First-principles data

- WO3 (amorphous), reaction W-O + HCl → W-Cl + H-O of one molecule with one W-O bond, at one 1.93 Å bond picked as typical, with the attacked W bonded to 6 O, and the leaving O to 2 W at an angle of 109° to the bond, with the molecule beside it, before it reacts: r²SCAN+rVV10 (remark: a learned potential made the glass; its cells are open ones, with large voids) QTAIM charge of the attacked W center 3.08 e, net atomic charge of the leaving O from Bader analysis -1.04 e, AIM charge on the chlorine atom from the reactant molecule -0.33 e, atoms-in-molecules (AIM) net charge of the transferred hydrogen 0.35 e